DFT results

crystal & symmetry & case & functional & remark & result \\
\hline
Ba2Pd6GeAs & No. 166 & B_i⁰ center, 30-atom cell, chemical potentials of the pure elements & vdW-DF2 & doubtful: it includes the strain energy of another functional's geometry & defect formation enthalpy ΔH_f 2.16 eV \\
Mn2Zn5 & - & (001) film, about 10 Å thick ({11-23} on the underlying hexagonal axes), with Fe for the outermost Mn & hybrid DFT (HSE06) & - & magnetic moment per atom 1.02 Bohr magnetons per atom \\
lithium thallium selenide LiTlSe2 & No. 122 & (110) surface, t_film = 4.2 Å & DFT (r2SCAN) & - & electron affinity χ 4.35 eV \\
MgCd2STe2 & No. 156 & vanadium at the cadmium position (next to 3 S and 1 Te), site fraction 1/8 & MACE-MPA-0 (machine-learned potential) & - & energy of substitution 1.23 eV \\
HfGe2 & C2/c & Sb substituting for Ge (8-fold site), 1 in 20 & hybrid DFT (HSE06) & - & energy of substitution 0.69 eV \\
Mg14MnBi & P-6m2 & neutral Mn-on-Mg antisite (next to 12 Mg), 32-atom cell, from the pure elements & DFT (PBEsol) & - & defect formation enthalpy ΔH_f 0.94 eV \\
C40 VSi2(11-20) surface & No. 180 & t_film = 5.3 Å & DFT (PBEsol) & - & DOS within ~0.2 eV of E_F 0.821 states/eV per atom \\
CsKSeF6 & No. 149 & H_i⁰ center, calculated in a cell of 27 atoms & DFT (r2SCAN) & - & net spin magnetic moment per cell 1 Bohr magnetons; maximum atom-resolved spin moment 0.380 Bohr magnetons \\